Computed values

r2SCAN + a Boltzmann size-effect model predicts that orthorhombic lutetium aluminum silicide LuAlSi (space group Cmcm, no. 63) (single-crystalline, (100) top surface, I ∥ [001], specularity parameter p = 0 at all surfaces) (remark: not checked against measurements; its bulk resistivity comes from a calculation that missed its lab check) has a ρ(295 K) of a square wire, w = h = 5 nm of 55.9 μΩ-cm, a ρ(295 K) of a square wire, w = h = 10 nm of 34.2 μΩ-cm and a ρ(295 K) of a square wire, w = h = 20 nm of 23.3 μΩ-cm.